First-principles data

| compound | space group | theory | result |
|---|---|---|---|
| CaInAlF₆ | P312 | r2SCAN | second-order elastic constant C11 71.7 GPa; second-order elastic constant C12 56.5 GPa; second-order elastic constant C13 22.5 GPa; second-order elastic constant C33 30.0 GPa; second-order elastic constant C44 9.0 GPa; second-order elastic constant C15 3.3 GPa |
| CuMg2AlSe4 | I-42m | r2SCAN | second-order elastic constant C11 75.3 GPa; second-order elastic constant C12 49.2 GPa; second-order elastic constant C13 49.7 GPa; second-order elastic constant C33 80.1 GPa; second-order elastic constant C44 29.1 GPa; second-order elastic constant C66 33.2 GPa |
| LiCdPO₄ | Pna2₁ | r2SCAN | second-order elastic constant C11 118 GPa; second-order elastic constant C12 46.5 GPa; second-order elastic constant C13 71.9 GPa; second-order elastic constant C22 116 GPa; second-order elastic constant C23 44.4 GPa; second-order elastic constant C33 158 GPa |
| Y₃MnAlS₇ | P6₃ | r2SCAN and HSE06 | second-order elastic constant C11 112 GPa; second-order elastic constant C12 34.0 GPa; second-order elastic constant C13 43.0 GPa; second-order elastic constant C33 103 GPa; second-order elastic constant C44 41.9 GPa |
| Gd3WO6(BO3) | P63 | r2SCAN and HSE06 | second-order elastic constant C11 223 GPa; second-order elastic constant C12 93.8 GPa; second-order elastic constant C13 87.4 GPa; second-order elastic constant C33 231 GPa; second-order elastic constant C44 57.1 GPa |
| Sn₃GeO₅ | P2₁ | r2SCAN | second-order elastic constant C46 1.7 GPa |
| SrZn₂WN₄ | I4̄2m | r2SCAN | second-order elastic constant C11 239 GPa; second-order elastic constant C12 108 GPa; second-order elastic constant C13 99.4 GPa; second-order elastic constant C33 104 GPa; second-order elastic constant C44 60.7 GPa; second-order elastic constant C66 53.6 GPa |
| CaYO₂(O₂) | Cm | r2SCAN and HSE06 | second-order elastic constant C44 35.0 GPa; second-order elastic constant C55 45.7 GPa; second-order elastic constant C66 5.8 GPa; second-order elastic constant C15 -15.1 GPa; second-order elastic constant C25 16.3 GPa; second-order elastic constant C35 13.7 GPa |
| Ba₂InGaS₅ | Cmc2₁ | r2SCAN+rVV10 and r2SCAN | second-order elastic constant C44 19.3 GPa; second-order elastic constant C55 35.7 GPa; second-order elastic constant C66 29.8 GPa |
| CaLaMnNbO₆ | Pc | r2SCAN+U and HSE06 | second-order elastic constant C11 243 GPa; second-order elastic constant C12 111 GPa; second-order elastic constant C13 109 GPa; second-order elastic constant C22 229 GPa; second-order elastic constant C23 110 GPa; second-order elastic constant C33 220 GPa |
| YAuTe₂ | Cm | r2SCAN+rVV10 and r2SCAN | second-order elastic constant C44 7.2 GPa; second-order elastic constant C55 13.9 GPa; second-order elastic constant C66 17.0 GPa; second-order elastic constant C15 11.1 GPa; second-order elastic constant C25 2.7 GPa; second-order elastic constant C35 -7.9 GPa |
| C₂H₄AgN₅O₅ | Cc | r2SCAN+rVV10 and r2SCAN | second-order elastic constant C46 1.0 GPa |